At the DFT (r2SCAN) level, an O atom (bonded to 2 In and 1 Ga; 3.36 Å from the defect) at an O vacancy (charge +2; the missing O was bonded to 2 Ga; nearest metals Ga at 2.2 Å, Ga at 2.7 Å, Ga at 2.9 Å, In at 3.4 Å and In at 3.5 Å) in amorphous indium gallium oxide with an atomic In:Ga ratio of 1:2 (remark: such values missed their lab check; a learned potential made the glass) shows a ¹⁷O NMR quadrupolar coupling parameter C_Q of 5.27 MHz and an asymmetry parameter of the nuclear quadrupole interaction of 0.36.
According to G0W0@ωB97X-D3(BJ)//ωB97X-D3(BJ), gaseous AlH2(SH) (name: dihydrido(sulfanyl)aluminium) has an ionization energy of occupied level 1, counted from the highest, degenerate levels grouped of 10.3 eV.
According to LAK on r2SCAN geometries, an In atom (bonded to 5 O; to 6 O without the defect; 3.01 Å from the defect) at interstitial H (charge -1; as a hydroxyl; nearest metals Ga at 2.3 Å, Ga at 2.4 Å, In at 2.7 Å, In at 2.8 Å and In at 3.0 Å) in amorphous In-Ga-Zn oxide (In:Ga:Zn = 2:3:1) (remark: such values missed their lab check, which had only other elements; a learned potential made the glass; metals trap two of the electrons, and in HSE06 such forms are almost never as stable as charge +1; includes a lasting rearrangement of the glass) has a nuclear quadrupole interaction constant C_Q(¹¹⁵In) of 329 MHz.
At the r2SCAN on r2SCAN+rVV10 geometries level, a C atom (bonded to 3 H and Al; one of 3 alike) of intact adsorbed AlMe3 on β-Si3N4 (0001) with surface densities of 6.0 nm⁻² for OH and 6.0 nm⁻² for NH (0.67 nm⁻² coverage) (remark: the surface is metastable, as it has a lower form) shows a ground-state Bader charge of C of -0.70 e, an atoms-in-molecules (AIM) charge on C with the core vacancy present and its charge counted of -1.35 e, a Bader electrons gained by the adsorbate upon core-hole creation (overestimates the charge transfer) of 0.08 and a full span of initial-state C 1s XPS shifts within the set of like atoms (highest − lowest) of 0.60 eV.